crystal & system & theory & remark & minimum I-Ti distance between adsorbate I and surface Ti [Å] & largest I-C bond length change, adsorbed minus free molecule [Å] & largest C-H bond length change, adsorbed minus free molecule [Å] & largest adsorption-induced change in C-C bond length [Å] \\
\hline
EtI adsorbed on hydroxylated anatase TiO2(001), with 4.7 terminal OH per nm² & intact molecule, surface coverage 0.78 nm^-2 & r2SCAN+rVV10 & the real surface's reconstruction is left out & 3.65 & 0.007 & -0.004 & -0.003 \\